Calculations on a surface O atom (bonded to 2 Ga, and to Zr of the adsorbate; 0.2 Å below the adsorbate-free surface's top heavy atom) beside intact adsorbed ZrCp(NMe2)3 on bare, unpassivated amorphous InGaZnO₄ (adsorbed at a surface density of 0.86 × 10¹⁴ per cm²) with r2SCAN on r2SCAN+rVV10 geometries (remark: one small patch, and a learned potential made the glass; at best metastable, as a reacted form is lower) yield a net Bader charge of the oxygen atom in the ground state of -1.30 e and a final-state Bader charge of O, including the core-hole charge of -0.80 e.
Calculations on a free-standing 0.63 nm thick (110) film of RhAl (space group Pm-3m) (3 atomic layers) with PBEsol on rescaled r2SCAN geometries (remark: this method missed its lab check on elements' work functions) yield an electron work function of 4.86 eV.
With transition-state theory on optB88-vdW//r2SCAN+rVV10, we obtain for the reaction [CHO2]* + MoCl5 → Cl* + [CHO2]MoCl4 at a full inhibitor layer of HCOOH (bound by HCOOH + OH* → CHO2* + H2O; 4.1 per nm²), less one molecule per cell, on amorphous SiO2 with 4.1 OH per nm² (1.45 nm² cell, gas at 10 Pa) (remark: not checked against measurements; a higher saddle may lie on the way; an unconfirmed saddle; one patch of a glass that a learned potential made; the separated products may be too high; the slab has a lower form; with estimated vibrations) a base-10 logarithm of the per-site net rate in s⁻¹ at 250 °C, assuming no competing reactions of -2.7, a base-10 logarithm of the per-site net rate in s⁻¹ at 400 °C, assuming no competing reactions of -2.5 and a base-10 logarithm of the per-site net rate in s⁻¹ at 550 °C, assuming no competing reactions of -2.3.
Calculations on the gas-phase dissociative electron attachment e⁻ + La(vinyl)Cl2 → LaCl2 + C2H3⁻ with r2SCAN-D4//ωB97X-D3(BJ) (remark: not checked against measurements) yield a 0 K thermochemical threshold energy of 2.74 eV.
Calculations on free-standing monolayer 1H-MoS₂ with one Nb_Mo substitutional defect and one adsorbed Pt atom with r2SCAN+rVV10 (remark: this method missed its lab check) yield an adsorption energy at the most stable site, relative to the isolated atom (positive = bound) of 3.52 eV, a transition-state energy for penetration relative to the free atom of 0.40 eV, an E_f at the lowest-energy site (μ_Pt = bulk Pt) of 2.59 eV, an energy relative to bulk Pt at the transition state for passing through of 6.51 eV, a ΔE_min (ref. adatom on pristine sheet) of -0.41 eV and a transition-state energy of through-layer migration, adatom on the pristine layer as reference of 3.51 eV.
With r2SCAN+rVV10 with HSE06 band edges, we obtain for Ta on In's site in zinc-blende InSb (space group F-43m) (remark: an unsure finite-size correction; spin-orbit coupling matters here, and is left out; less sure for a partly filled d or f shell; a charge may not be stable; this method missed its lab check) a trap level Et − Ev (+2/+1) of 0.02 eV, a trap depth Ec − Et (+2/+1) of 0.34 eV, a trap level Et − Ev (+1/0) of 0.22 eV and a trap depth Ec − Et (+1/0) of 0.14 eV.
Calculations on gaseous Ni(PF3)3 (name: tris(trifluorophosphine)nickel) with ωB97M-V//ωB97X-D3(BJ) (remark: not checked against measurements) yield a vertical electron affinity (VEA) of 1.16 eV, an AEA of 1.62 eV and a VDE of the anion of 2.03 eV.
With r2SCAN-D4/SMD//B3LYP-D4 with 12 explicit outer waters, we obtain for the aqueous-phase conversion of [Y(H₂O)₈]³⁺ to [Y(SO₄)(H₂O)₇]⁺ by uptake of SO₄²⁻ and loss of H₂O (ligand, in any protonation state: sulfate) (remark: the same calculation in ωB97M-V/SMD missed its lab check; the method's mean absolute error on like measurements is 1.9 log units) a lg K for complex formation at 25 °C of 6.3.
Calculations on polar orthorhombic (Pca21) HfO2 (clamped to the polar phase's (111) plane at +1% biaxial strain, in its own lowest orientation) with DFT (LDA) (remark: not checked against measurements) yield an energy above the polar Pca2_1 film of 0.0 meV per formula unit.
With DFT (PBEsol), we obtain for migration of H along a Σ3 [11̄0](112) symmetric tilt grain boundary in fcc-Rh (remark: the same calculation in r2SCAN missed its lab check) a Q ∥ [11̄0] (incl. any defect formation) of 0.03 eV, a Q ∥ [111̄] (incl. any defect formation) of 0.74 eV, an activation energy in the easiest direction minus the bulk value of -0.46 eV and a segregation-corrected activation energy difference, Qgb + E_seg − Q_bulk (easiest direction) of -0.71 eV.
With rev-vdW-DF2, we obtain for CHCHC(ads) on the mixed Ni–Si termination of NiSi(010) (unit cell edges b < a < c) a minimum bond length from adsorbed-species carbon to surface silicon of 1.87 Å, a minimum bond length from adsorbed-species carbon to surface nickel of 2.11 Å, a longest carbon-carbon bond length in the adsorbate of 1.45 Å and a C–H bond distance in the adsorbate of 1.10 Å.
Calculations on the electron-impact fragmentation of WClBr gas into the cation WBr⁺ and the atomic anion Cl⁻ with CCSD(T)//ωB97X-D3(BJ) (remark: not checked against measurements; a ground state's spin is unsure) yield a 0 K thermochemical threshold energy of 8.74 eV.
With DFT (r2SCAN), we obtain for a free-standing 2.99 nm thick (0001) film of ruthenium (Ru) (space group P6₃/mmc) (14 ML, T = 300 K, I ∥ [11̄00]) (remark: not checked against measurements) a ballistic conductance per width G/W at -0.2 eV relative to the Fermi level of 55.0 G₀/nm, a ballistic conductance per width G/W at -0.1 eV relative to the Fermi level of 55.0 G₀/nm, a ballistic conductance per width G/W at +0.1 eV relative to the Fermi level of 57.4 G₀/nm and a ballistic conductance per width G/W at +0.2 eV relative to the Fermi level of 56.9 G₀/nm.
With r2SCAN+SOC, we obtain for L21 CuRh₂Sn (relaxed using the r2SCAN functional) a ballistic conductance per unit area across the (001) plane of 0.581 ×10¹⁵ S/m², a ballistic conductance per unit area across the (110) plane of 0.531 ×10¹⁵ S/m² and a ballistic conductance per unit area across the (111) plane of 0.550 ×10¹⁵ S/m².
Calculations on the gas-phase reaction GeCl3(NEt2) → GeCl3 + NEt2 with ωB97M(2)//PBE0-D3(BJ) (remark: not checked against measurements) yield a bond dissociation enthalpy, ΔH_298 of 310.5 kJ/mol.
Calculations on the dissociation of adsorbed Si₃H₈ into adsorbed SiH₃SiHSiH₃ and H on Si/Ti-terminated C54 TiSi₂(131) (a < b < c setting) with rev-vdW-DF2 (remark: it probably has a faster way to split) yield a transition-state Si–H bond length for the bond being broken of 2.16 Å, a magnitude of the TS imaginary frequency with the slab atoms held fixed of 501 1/cm, a net atomic Bader charges summed over the adsorbate in the transition state of -1.54 e and a ΔZPE‡ (forward) of -0.04 eV.
With r2SCAN+rVV10, we obtain for tetragonal ZrO₂ (P42/nmc) in which lanthanum takes 6.25% of the metal sites by successively filling neighboring metal planes normal to the polar phase's c axis and is compensated by vacancies at 1.56% of the oxygen positions (relaxed lattice, Zr₃₀La₂O₆₃ simulation cell) a volume per cation site of 34.13 Å^3.
Calculations on Br⁻ production by DEA to gas-phase SnH₂Br₂ with SnH₂Br as the neutral fragment with PBE0-D3(BJ)//ωB97X-D3(BJ) (remark: not checked against measurements) yield a 0 K thermochemical threshold energy of 0.04 eV.
With r2SCAN-D4//ωB97X-D3(BJ), we obtain for electron-impact ion-pair formation from gas-phase MoO(OH) yielding MoO⁺ and OH⁻ (remark: not checked against measurements; a ground state's spin is unsure) a 0 K thermochemical threshold energy of 10.94 eV.
With DFT (PBEsol), we obtain for randomly placed Si atoms on Ir sites in iridium (Ir) (space group Fm3̄m) (defect-to-lattice-site ratio 5.8:100) a density of 21.7 g cm⁻³ and a volume dilatation referred to a perfect lattice of as many sites (uncertain by no less than 0.5 percentage points) of -0.6 %.
With transition-state theory on PBEsol with r2SCAN+rVV10's prefactor, we obtain for a single Ag adatom on two layers of pseudomorphic Ag on W(110) (remark: not checked against measurements; probably depends on the cell's size; the added element's arrangement is assumed) a rate constant k_hop(25 °C) per path, easiest direction of 3.9e+07 s⁻¹, a rate constant k_hop(100 °C) per path, easiest direction of 3.5e+08 s⁻¹, a rate constant k_hop(250 °C) per path, easiest direction of 4.1e+09 s⁻¹ and a rate constant k_hop(400 °C) per path, easiest direction of 1.6e+10 s⁻¹.
With DD-PBE0 on HSE06 geometries, we obtain for the (N_O + Hᵢ) complex in m-zirconia (charge +1, spin 1/2, on the O site with 3 Zr at a mean 2.09 Å, about C1 symmetry, nucleus: O with 3 Zr at 2.07 to 2.15 Å, 2.67 Å from the atom with the most spin) (remark: this charge is never the stable one) a ¹⁷O isotropic hyperfine coupling constant of -3.09 MHz, an anisotropic part b of the ¹⁷O hyperfine interaction (A∥ = a_iso + 2b) of -3.30 MHz, a quadrupolar coupling constant χ of oxygen-17 of 0.87 MHz and a spin density integrated over the atom's Voronoi cell of 0.017 electrons.
Calculations on an O atom (neighbours In at 2.12 Å (which has 6 O), In at 2.13 Å (6 O), In at 2.15 Å (6 O), In at 2.57 Å (5 O)) in non-crystalline In-Zn oxide of metal composition In:Zn = 1:1 (pristine structure from quench run 2, 1 eV line broadening, absolute energy scale set by the measured peak of ZnO) with r2SCAN with a full core hole (remark: not checked against measurements; a learned potential made the glass) yield a cross section at the 1st of 2 maxima in the O K-edge NEXAFS spectrum of 0.94 Mb and an O K-edge XAS intensity at the top of peak 2 of 2 (as a cross section) of 0.97 Mb.
With r2SCAN-D4/SMD//B3LYP-D4, we obtain for the aqueous cleavage of the Si-O bond of SiH2(OSiH3)-OSiH3 (a cluster model of hydrogen silsesquioxane) by HF (3 further explicit waters, etchant at 1 mol/L, associative path) (remark: this method missed its lab check) a ΔG‡ at 25 °C (maximum rise in G from the reactants or any prior minimum) of 42.1 kJ/mol and a log10 of the reaction rate per bond in 1/s from the Eyring equation at 25 °C with 1 M etchant of 5.4.
With transition-state theory on rev-vdW-DF2//r2SCAN+rVV10 (no better than guessing on published processes), we obtain for the initial uptake of dichlorobis(cyclopentadienyl)hafnium after the inhibitor (dimethylamino)trimethylsilane (100 Pa; a full layer wherever it stays) on clean W(110) compared with amorphous SiO₂ with an OH density of 4.1 nm⁻² (precursor gas at 10 Pa) (remark: this method missed its lab check on sticking probabilities; first steps on ideal surfaces, not a film's selectivity; one patch of a glass that a learned potential made; the reference surface relaxed to a lower form; the slab has a lower form; this approach missed its lab check on selectivity; uptake on SiO2 may be too high; uptake on W(110) is rough) a log10 uptake rate on W(110) minus log10 uptake rate on SiO₂ at 150 °C of 25.4 and a log10 uptake rate on W(110) minus log10 uptake rate on SiO₂ at 250 °C of 20.8.
With LAK on r2SCAN geometries, we obtain for a Ga atom (bonded to 4 O at 1.80 to 1.85 Å) in amorphous In-Ga-Zn oxide (In:Ga:Zn = 2:2:1) (defect-free, quenched sample 2) (remark: such values missed their lab check; a learned potential made the glass) a ⁷¹Ga quadrupolar coupling constant C_Q of -15.1 MHz.
Calculations on polar orthorhombic (Pca21) Hf₀.₇₅Zr₀.₂₅O₂ with La on 12.5% of the cation sites and compensating vacancies on 3.12% of the O sites (fully relaxed Hf₂₁Zr₇La₄O₆₂ supercell, one special quasi-random structure) with DFT (LDA) yield a mean static relative permittivity at constant strain of 25.5, a static dielectric tensor component ε11 at fixed strain, with 1 along the long axis a of 22.4, a static dielectric tensor component ε22 at constant strain of 25.1 and an εcc(0) at fixed strain, c being the polar axis of 29.0.
With B3LYP-D4/C-PCM, we obtain for the SiF-NH + H₃PO₄ reaction (aq, Si–N cleavage, corner site of the Si₄(NH)₆ cage model of silicon nitride, other corners bearing H) (microsolvated by 3 extra waters, 1 mol/L etchant, associative route) (remark: this method missed its lab check; ωB97M-V's Si-N barriers are far below those from measured etch rates) a Gibbs free energy rise ΔG (25 °C, between the two barrier-defining points of ωB97M-V) of 7.8 kJ/mol.
Calculations on the gas-phase dissociative ionization e⁻ + CF3CH=CHF → CF3CHCH⁺ + F + 2 e⁻ (parent molecule: (E)-1,3,3,3-tetrafluoropropene) with PBE0-D3(BJ)//ωB97X-D3(BJ) yield a 0 K thermochemical threshold energy of 14.58 eV.
With DFT (LDA), we obtain for Ga₀.₇₅Sc₀.₂₅N (wurtzite), Y content 8.33% of cation sites (σ = 0, monodomain, single SQS configuration, Ga₃₂Sc₁₂Y₄N₄₈) (remark: not checked against measurements) an elastic constant C11 of 273 GPa, an elastic constant C12 of 148 GPa, an elastic constant C13 of 125 GPa, an elastic constant C33 of 222 GPa and an elastic constant C44 of 73 GPa.
With B3LYP-D4/C-PCM with no outer waters, we obtain for the aqueous species Co(C₃H₃N₂)(H₂O)₅²⁺ (octahedral, quintet, ligand bound by 1 ring N; ligand, in any protonation state: imidazole) (remark: a ligand is largely a radical, so the oxidation state is only formal) an O–H distance for the bond involving the most positive hydrogen atom of 0.971 Å, a ZPE correction of 476.9 kJ/mol and a ligancy of Co of 6.
With transition-state theory on rev-vdW-DF2//r2SCAN+rVV10, we obtain for the reaction Mo(NMe2)4 → MoC8H24N4* (in which the surface's N-Si bond parts; Mo(NMe2)4 = tetrakis(dimethylamido)molybdenum) on amorphous Si3N4 with 4.3 NH2 and 4.3 NH per nm² (1.16 nm² cell, gas at 10 Pa) (remark: this method missed its lab check on sticking probabilities; a structure isn't fully relaxed; its edge-sharing tetrahedra may be unusually reactive; one patch of a glass that a learned potential made; other bonds change too; the adsorbed and transition states count from slightly different forms of the surface; the slab has a lower form; with estimated vibrations) a base-10 logarithm of the per-site net rate in s⁻¹ at 150 °C, assuming no competing reactions of -13.0, a base-10 logarithm of the per-site net rate in s⁻¹ at 250 °C, assuming no competing reactions of -11.1, a base-10 logarithm of the per-site net rate in s⁻¹ at 350 °C, assuming no competing reactions of -9.7 and a base-10 logarithm of the per-site net rate in s⁻¹ at 450 °C, assuming no competing reactions of -8.9.